Simulation summary

compound & space group & functional & electronic permittivity by r2SCAN \\
\hline
rhombohedral calcium magnesium oxide & R-3m & r2SCAN meta-GGA & 3.38 \\